| Crystal | Symmetry | Theory | Energy of formation [eV per atom] |
|---|---|---|---|
| Sc₂GeTe | R3̄m | r2SCAN+rVV10 | -1.2 |